First-principles data

Zr(NEtMe)4 adsorbed on bare Cu(111), coverage 0.67 per nm², intact by rev-vdW-DF2 -> shortest bond from adsorbate Zr to surface Cu 3.13 Å